* *CH2ICH → *CH2CH + *I over Mo(110): harmonic transition-state theory on r²SCAN+rVV10//rev-vdW-DF2 (remark: the same calculation in rev-vdW-DF2 missed its lab check on barriers; no saddle, as the path falls straight to the products; a reactant or product has no intact minimum) log10 of the reverse rate constant in s⁻¹ at 300 °C, per site at unit coverages -15.2